First-principles data

According to TASK, O interstitial near the m-ZrO$_{2}$(001)/a-SiO$_{2}$ interface (3.6 Å into the monoclinic ZrO2 from interface 1, bonded to 1 O + 3 Zr at charge +2, bonded to 3 Zr at charge -2) (remark: one site in one model; a metastable level in HSE06; includes a wider rearrangement of the stack; the defect moves or rebonds away from this site; its depth differs with its charge; the same calculation in HSE06 missed its lab check) has a thermodynamic transition level ε(-1/-2) referenced to the valence band maximum of monoclinic ZrO$_{2}$ of 0.37 eV.